Computed values

Calculations on Al₂BP₃ (I4̄m2, #119) (shear strain of +2.25% between the [001] and [110] directions) with r2SCAN meta-GGA yield a computed electronic band gap of 1.2 eV.

With r2SCAN meta-GGA, we obtain for RhAg4 (I4/m) (+1.2% uniaxial strain along [001]) a computed electronic band gap of 0.0 eV.

With CAM-B3LYP, we obtain for YSeF (P4/nmm) a computed electronic band gap of 4.8 eV.

Calculations on AsCuO₄Pb (P1̄, #2) (biaxially strained by +1.5% in the (001) plane) with r2SCAN meta-GGA yield a computed electronic band gap of 2.2 eV.

Calculations on C₃GaNSi₃ (Pm, #6) with mBJ yield a computed electronic band gap of 3.6 eV.

Calculations on AlN₄Sc₂Y (Cmmm, #65) with HSE06 hybrid DFT yield a computed electronic band gap of 1.2 eV.

Calculations on Al₅AsBi₂P₂ (C2, #5) with PBE0 yield a computed electronic band gap of 2.2 eV.

Calculations on InAlO3 (R3m) (-2.4% biaxial strain in the (11-20) plane) with r2SCAN meta-GGA yield a computed electronic band gap of 3.0 eV.